Computed values

GeSbSe3 (R-3); r2SCAN+D3(BJ) (remark: doubtful: two programs disagree under rev-vdW-DF2); length of lattice vector c 20.23 angstrom
Sc3GaO (P63/mmc), (10-10) surface, 10.5 Å film; HSE06; mean density of states in a window of roughly ±0.2 eV centred on E_F 0.715 states/eV per atom
Na3LiNpO5 (Cm); HISS; maximum atom-resolved spin moment 0.940 μB; alloy formation enthalpy from the I4/m parent compounds Na4NpO5 and Li4NpO5 8.896 meV/atom
ScTe4 (P4/mcc), (101) surface plane, 9.7-Å-thick slab; HSE06 (remark: doubtful: it includes the strain energy of another functional's geometry); E_surf 0.2 J/m2
ordered Mg0.5Hg0.5S (I-42d), As-for-S substitution (As_S), on 1 of 16 sublattice sites; r2SCAN; lattice parameter a 5.736 angstrom; length of lattice vector c 11.88 angstrom; mean distance between the dopant and its 4 nearest neighbours 2.581 angstrom; relative variation of the volume per atom 0.790 %
PbSnS2 (C2/m), (010) surface plane, 12.3-Å-thick slab; PBEsol (remark: doubtful: the cells may differ in a second way, such as a distortion that only some of them made, so their differences needn't come from the stated change); computed band gap 0.7 eV [measured: bulk PbSnS2 (Pnma): optical gap 1.05 eV]
MgCd2STe2 (Cm); SCAN+rVV10; computed largest energy gap near the Fermi level 1.143 eV; computed E_gap (HOMO-LUMO) 1.143 eV
NbMo2ReS8 (Pmm2); HSE12s+SOC; mean density of states in a window of roughly ±0.4 eV centred on E_F 0.260 states/eV per atom
B20 NiSi (P213); r2SCAN+SOC; mean density of states in a window of roughly ±0.4 eV centred on E_F 0.328 states/eV per atom
MgCu2Se2 (R-3m), (10-11) surface plane, 10.0-Å-thick slab; HSEsol; ionisation energy 5.5 eV
Ca2AgCu4As3 (P-4m2), neutral Cu-on-As antisite (Cu_As) (4-fold site), 30-atom supercell, referenced to the pure elements; PBEsol; defect formation enthalpy ΔH_f 1.3 eV
VPt2Se4Te2 (C2/m), I-for-Te substitution (I_Te), on 1 of 6 sublattice sites; r2SCAN (remark: doubtful: it includes the strain energy of another functional's geometry); substitutional energy 0.0 eV
SnGeBi4Te8 (Cm); HSE06@PBE; computed E_g (direct) 0.283 eV
CaTi2Ir2 (I4/mmm); BLYP (remark: doubtful: it includes the strain energy of another functional's geometry); E_f -0.9 eV atom⁻¹
CsSrF3 (P4/mbm); r2SCAN0; computed largest energy gap near the Fermi level 9.664 eV; computed E_gap (HOMO-LUMO) 9.664 eV
La2Pt6PdB (R-3m), Y-for-La substitution (Y_La), on 1 of 8 sublattice sites; r2SCAN+SOC (remark: doubtful: it includes the strain energy of another functional's geometry); substitutional energy 0.2 eV
Zn3Ga2Ge3N8 (Cmm2), Pb-for-Ga substitution (Pb_Ga) (site 1 of 2), on 1 of 4 sublattice sites; r2SCAN; lattice parameter a 6.405 angstrom; length of lattice vector b 6.457 angstrom; length of lattice vector c 9.262 angstrom; mean distance between the dopant and its 4 nearest neighbours 2.212 angstrom; relative variation of the volume per atom 3.537 %
Sr2Bi2NiTe2O12 (R-3); SevenNet-l3i5 (machine-learned potential); volume per atom 13 Å3/atom
CaSnGe3O9 (C2); rigid-ion Morse (force field); bulk elastic modulus 92 GPa
BaSrCdPBi (Cmc21), (010) surface plane, 17.0-Å-thick slab; LDA; work function 2.7 eV
RbNaCdO2, (001)-cut slab, roughly 7 angstroms thick, using the ordered phase's crystallographic axes; LDA; computed band gap 1.2 eV
BaPbZr2O6 (Cm), F-for-O substitution (F_O) (site 2 of 4), on 1 of 24 sublattice sites; r2SCAN; lattice parameter a 5.960 angstrom; length of lattice vector b 5.924 angstrom; length of lattice vector c 8.421 angstrom; mean distance between the dopant and its 3 nearest neighbours 2.436 angstrom; relative variation of the volume per atom 0.548 %
HfZrTa4Mo2C6 (Pm); r2SCAN+SOC (remark: doubtful: it includes the strain energy of another functional's geometry); E_f -0.6 eV atom⁻¹
ordered Mg0.25Zn0.75O (Cmcm), Cu-for-Mg substitution (Cu_Mg), on 1 of 4 sublattice sites; r2SCAN+D4; cell spin magnetic moment 1 μB; maximum atom-resolved spin moment 0.667 μB